Calculated properties

hcp Cu (P63/mmc) (+2.4% biaxial strain in the (11-20) plane, other dimensions held) was studied in DFT-PBEsol, where its calculated band gap equals 0.00 eV. Experiment gives unstrained Cu (phase not stated) a band gap of 0 eV (a metal, no gap).
Within MACE-MPA-0 (machine-learned potential), Nb2Se3Te (P3m1) (remark: doubtful: it includes the strain energy of another functional's geometry) is found to have a formation energy of -0.71 eV/atom.